First-principles data

Q: What does PBEsol give for Au4Cu2LiZn2 (space group No. 12)?
A: The atomic volume is 15 Å³ per atom.

Q: What does PBEsol give for the (100) surface of HfV2P (space group Cmcm) (5.0 Å film)?
A: The surface energy σ is 2.9 J/m^2.